{"compound": "Sn2CdBeP4", "space_group": "I-4", "method": "GLLB-SC", "computed VBM–CBM gap [eV]": 1.6}